Simulation summary

an isolated pair of neutral Ag and Ir atoms, lowest electronic state found, relative to the separate atoms | scalar-relativistic MP2 (remark: not checked against measurements) | interaction energy at a separation of 0.4 Å: 8066.5 eV | interaction energy at a separation of 0.9 Å: 436.0 eV | interaction energy at a separation of 1 Å: 267.9 eV
aqueous cleavage of the Si-Si bond of Si(OH)-Si under the dimer of a nine-atom cage cut from Si(100) and capped with H (a cluster model of silicon) by water, direct reaction in pure water with 3 more waters included explicitly, no intermediate adduct | ωB97M-V/SMD//B3LYP-D4 (remark: this method missed its lab check) | gas-phase electronic energy component of the Gibbs free energy of activation at 25 °C: 87.4 kJ mol⁻¹ | continuum solvation contribution to the Gibbs energy of activation at 25 °C: -46.5 kJ mol⁻¹ | ΔZPE term of the free-energy barrier ΔG‡ at 25 °C: 3.1 kJ mol⁻¹ | thermal enthalpy contribution to the Gibbs free energy of activation at 25 °C: -1.4 kJ mol⁻¹ | −TΔS contribution to ΔG‡ at 25 °C: 48.2 kJ mol⁻¹
gaseous GaCl(NEt2)⁺, cation of: chloro(diethylamido)gallium | ωB97M-V//ωB97X-D3(BJ) (remark: the ion is at best metastable) | spin multiplicity of the ground state: 1
gas-phase reaction Sr(triaz)2 → Sr(triaz) + triaz, triaz: 1,3-diisopropyltriazenido | a collision-limit estimate on ωB97M-V//PBE0-D3(BJ) (remark: not checked against measurements) | upper bound on log10(k∞/s⁻¹) at 200 °C: -25.0 | upper bound on log10(k∞/s⁻¹) at 300 °C: -17.0 | upper bound on log10(k∞/s⁻¹) at 400 °C: -11.4
amorphous In-Zn-O with In:Zn = 1:3, Zn atom (bonded to 3 O; to 4 O without the defect; 2.63 Å from the defect) at an O vacancy (charge +2; the missing O was bonded to 4 Zn; nearest metals Zn at 2.4 Å, Zn at 2.5 Å, Zn at 2.6 Å, Zn at 2.6 Å and Zn at 3.3 Å) | r2SCAN (remark: such values missed their lab check; a learned potential made the glass; includes a lasting rearrangement of the glass) | C_Q (e²qQ/h) of ⁶⁷Zn: 50.6 MHz | asymmetry η$_{Q}$ of the quadrupole coupling tensor: 0.25
orthorhombic dinickel silicide [Pnma, orthorhombic], O hopping between interstitial positions | PBEsol on rescaled r2SCAN geometries (remark: not checked against measurements) | [010] migration barrier ΔE$_{mig}$ without zero-point vibrational energy (ZPVE): 0.98 eV | activation energy for migration parallel to [010] including r2SCAN zero-point energy: 0.98 eV
gas-phase reaction PHBr$_{2}$⁻ → PBr$_{2}$ + H⁻ | ωB97M-V//ωB97X-D3(BJ) (remark: not checked against measurements) | ΔE$_{diss}$(0 K): 3.86 eV
hydroxylated α-cristobalite SiO$_{2}$(101) with 4.9 single silanols per nm², reaction O-Hf(NEt2)3* → O-Hf(NEt2)(NEtCHMe)* + HNEt2 (hydrogen transfer between ligands; following O-H* + Hf(NEt2)4 → O-Hf(NEt2)3* + HNEt2; the grafted Hf is bonded to one O and one OH of the surface), slab model with a 1.63 nm² lateral cell | HSE06-D3(BJ)//r2SCAN+rVV10 (remark: not checked against measurements; other bonds change too) | energy of reaction to the separated products: 1.84 eV | ΔE(ads. products), pre-desorption reaction energy: 0.76 eV | desorption energy of the gaseous product: 1.08 eV
an adlayer of NO on Ni/Si-terminated NiSi(010) (axes b < a < c), 1.16 nm² cell | RPBE//rev-vdW-DF2 (remark: not checked against measurements; the surface itself rearranges) | average binding energy per adsorbate at 8.7 per nm², with negative meaning bound: -1.23 eV | average binding energy per adsorbate at 10.4 per nm², with negative meaning bound: -1.06 eV
amorphous HfO2 with 6.7 OH per nm², carrying the product of O-H* + Ru(EtCp)2 → O-Ru(EtCp)* + EtCpH, H2 adsorbed, 1.19 nm² cell | HSE06-D3(BJ)//r2SCAN+rVV10 (remark: not checked against measurements; one patch of a glass that a learned potential made; the adsorbed molecule has a nearly broken bond; the reference surface relaxed to a lower form) | adsorption energy of the intact molecule, negative when bound: -0.24 eV
substitutional Ta at a site 4.6 Å below the W(100) surface | rev-vdW-DF2 | Ta height above the topmost atoms of the clean surface: -4.64 angstrom | Ta off-centering distance: 0.01 angstrom | distance between Ta and the closest W atom: 2.74 angstrom | Bader charge on Ta: 0.68 e | maximum relaxation distance of any host atom: 0.02 angstrom
the gas-phase reaction CHCCHCHCCH → CHCCHCCCH + H | a collision-limit estimate on r2SCAN-D4//PBE0-D3(BJ) with Lindemann falloff (remark: not checked against measurements) | log10 of the upper-bound first-order rate constant (s⁻¹) at 300 °C under 100 Pa of N$_{2}$: -17.9